DFT results

When Ag2HgSnS2Se2 (Cm, monoclinic) is calculated with TM (remark: doubtful), the k at 589 nm is 0.889.

When BeHg3S4 (P-43m) (at 0.5 GPa) is calculated with DFT-HSE06 (remark: doubtful: the k-mesh, or the interpolation on it, may be too coarse), the k at 589 nm is 0.182.

We ran DFT-r2SCAN on Ru6CoAu (Pm-3, cubic) (remark: doubtful: two programs disagree under PBEsol) and found that its k at 589 nm is 4.518.

When Li4CdN2 (C2/m) (-2.4% biaxial strain in the (0001) plane) is calculated with PBE0-1/3 (remark: doubtful), the k at 589 nm is 0.000.